compound; system; functional; remark; initial-state contribution to the O 1s binding energy shift from the average over O atoms in the defect-free film [eV]; initial-state oxygen 1s core-electron binding energy minus that of the same atom without the defect [eV]
a-InGaZnO4 obtained at a quenching rate of 270 K ps⁻¹; "O atom (of a hydroxyl; neighbours Zn at 2.03 Å (which has 4 O), Zn at 2.07 Å (4 O), In at 2.33 Å (6 O); H at 0.965 Å; 0.97 Å from the defect) at interstitial H (charge +1; as a hydroxyl; nearest metals Zn at 2.6 Å, Zn at 2.6 Å, Zn at 2.7 Å, In at 2.9 Å and Ga at 3.1 Å)"; r2SCAN; "not checked against measurements; a learned potential made the glass; without the cell's charged background, about 0.2 eV higher per unit of positive charge; with the core hole its sign may differ"; 0.87; 0.92
non-crystalline In–Ga–Zn oxide with [In]:[Ga]:[Zn] = 2:1:1; "O atom (bonded to 3 In; 2.67 Å from the defect) at interstitial H (charge -1; as a hydroxyl; nearest metals Ga at 2.4 Å, In at 2.7 Å, In at 2.7 Å, In at 2.8 Å and In at 2.8 Å)"; r2SCAN; "not checked against measurements; a learned potential made the glass; metals trap two of the electrons, and in HSE06 such forms are almost never as stable as charge +1; without the cell's charged background, about 0.2 eV higher per unit of positive charge; with the core hole its sign may differ"; -0.65; -0.13
amorphous InZnO_x (In/Zn = 1/1); "O atom (bonded to 3 In and 1 Zn; 3.86 Å from the defect) at interstitial H (charge -1; as a hydroxyl; nearest metals Zn at 2.4 Å, Zn at 2.6 Å, Zn at 2.7 Å, Zn at 2.7 Å and Zn at 2.9 Å)"; r2SCAN; "not checked against measurements; a learned potential made the glass; it may ionize in a larger cell; metals trap two of the electrons, and in HSE06 such forms are almost never as stable as charge +1; includes a lasting rearrangement of the glass; without the cell's charged background, about 0.2 eV higher per unit of positive charge; with the core hole its sign may differ"; -0.24; -0.20
amorphous In-Ga-Zn oxide (In:Ga:Zn = 1:1:2); "O atom (bonded to 2 In and 1 Ga; 3.25 Å from the defect) at an O vacancy holding one H (charge +1; as H on metal; the missing O was bonded to 1 In, 1 Ga and 2 Zn; nearest metals In at 2.0 Å, Zn at 2.3 Å, Zn at 2.4 Å, Ga at 2.7 Å and Zn at 3.5 Å)"; r2SCAN; "not checked against measurements; a learned potential made the glass; includes a lasting rearrangement of the glass; without the cell's charged background, about 0.2 eV higher per unit of positive charge; with the core hole its sign may differ"; 0.03; -0.07
non-crystalline In–Ga–Zn oxide with [In]:[Ga]:[Zn] = 3:1:2; "O atom (bonded to 2 In and 1 Ga; to 3 In and 1 Ga without the defect; 2.90 Å from the defect) at an O vacancy holding one H (charge +1; as H on metal; the missing O was bonded to 2 In, 1 Ga and 1 Zn; nearest metals Zn at 1.8 Å, In at 2.0 Å, In at 2.1 Å, Ga at 2.8 Å and Ga at 3.5 Å)"; r2SCAN; "not checked against measurements; a learned potential made the glass; without the cell's charged background, about 0.2 eV higher per unit of positive charge; with the core hole its sign may differ"; -0.33; -0.09
amorphous form of Ga2O3; "O atom (bonded to 3 Ga; to 4 Ga without the defect; 2.79 Å from the defect) at interstitial H (charge +1; as a hydroxyl; nearest metals Ga at 2.5 Å, Ga at 2.7 Å, Ga at 2.8 Å, Ga at 2.8 Å and Ga at 2.8 Å)"; r2SCAN; "not checked against measurements; a learned potential made the glass; without the cell's charged background, about 0.2 eV higher per unit of positive charge; with the core hole its sign may differ"; 0.22; 0.18
non-crystalline In–Ga–Zn oxide with [In]:[Ga]:[Zn] = 1:3:6; "O atom (bonded to 1 In and 2 Ga; 3.95 Å from the defect) at interstitial H (charge +1; as a hydroxyl; nearest metals Ga at 2.4 Å, Zn at 2.4 Å, Ga at 2.6 Å, In at 2.9 Å and Ga at 3.1 Å)"; r2SCAN; "not checked against measurements; a learned potential made the glass; without the cell's charged background, about 0.2 eV higher per unit of positive charge; with the core hole its sign may differ"; -0.01; 0.00
amorphous InZnO_x (In/Zn = 1/3); "O atom (bonded to 2 In and 2 Zn; 2.66 Å from the defect) at interstitial H (charge +1; as a hydroxyl; nearest metals Zn at 2.3 Å, In at 2.5 Å, Zn at 2.7 Å, Zn at 2.7 Å and Zn at 2.8 Å)"; r2SCAN; "not checked against measurements; a learned potential made the glass; includes a lasting rearrangement of the glass; without the cell's charged background, about 0.2 eV higher per unit of positive charge; with the core hole its sign may differ"; 0.09; -0.02